{"compound": "CuTa₂Zr₂", "space_group": "I4/mmm", "method": "LDA", "atomic volume [A^3/atom]": 18}